1. low-density a-InGaZnO4 (ρ = 5.24 g/cm³), O atom (bonded to 2 In, 1 Ga and 1 Zn; 2.40 Å from the defect) at an O vacancy holding one H (charge +1; as H on metal; the missing O was bonded to 2 In, 1 Ga and 1 Zn; nearest metals Ga at 1.8 Å, Zn at 2.0 Å, In at 2.5 Å, In at 3.1 Å and In at 3.7 Å): LAK on r2SCAN geometries (remark: such values missed their lab check; a learned potential made the glass) ¹⁷O C_Q 1.65 MHz